compound & symmetry & case & theory & remark & result \\
\hline
As2SSe2 & C2/m & - & LDA+SOC & - & electron effective mass m* 0.14 m₀ \\
monoclinic Ag2CdSiS3Te & Cm, #8 & - & PET-OMat-S (machine-learned potential) & - & atomic volume 24.8 A^3/atom \\
tetragonal intermetallic LaRuSn & P4/nmm, #129 & - & PET-MAD-S 1.6 (machine-learned potential) & - & bulk modulus B0 61 GPa \\
Cd2GaBiO6 & R3 & - & DFT (r2SCAN) & - & C33 188.3 GPa; C44 61.51 GPa; isotropic Poisson ratio (VRH) 0.313; polycrystalline longitudinal elastic wave velocity vl 5.460 km s⁻¹; transverse sound velocity vt of the polycrystalline aggregate 2.846 km s⁻¹; Debye characteristic temperature from elastic data 410.8 K \\
rhombohedral calcium silver phosphide (CaAg4P2) & R-3m, #166 & - & DFT (PBEsol) & - & mean density of states in a window of roughly ±0.2 eV centred on EF 0.114 states/eV per atom \\
rhombohedral InGa2B2Bi5 & R3m, #160 & +3.6% biaxial strain in (0001), no Poisson relaxation & DFT (r2SCAN) & - & mean density of states in a window of roughly ±0.2 eV centred on EF 0.181 states/eV per atom; half-trace of the in-plane stress tensor (compression negative) 3.300 GPa \\
AtIBr2 & Cmc21 & - & HSE06+D3 & doubtful: it relaxed to a cell whose proportions differ from the given one's by over 8% & electron effective mass m* 0.89 m₀ \\
tetragonal Al3PAs2 & I-4m2, #119 & - & DFT (r2SCAN) & - & calculated Eg^dir 2.182 eV \\
trigonal magnesium cadmium zinc telluride (MgCdZn2Te4) & P3m1, #156 & - & DFT (r2SCAN) & - & reciprocal of the direction-averaged inverse hole effective mass 0.321 m₀ \\
rhombohedral BN & - & external pressure of 1.5 GPa & DFT (r2SCAN) & doubtful & reciprocal of the direction-averaged inverse hole effective mass 0.921 m₀ \\
hexagonal intermetallic NbCrPt6 & P-6m2, #187 & - & DFT (PBEsol) & - & lowest optical phonon frequency at Γ (imaginary shown as negative) 63.14 1/cm \\
thortveitite (Sc2Si2O7) & C2/m & - & GLLB-SC & - & calculated band gap 7.91 eV \\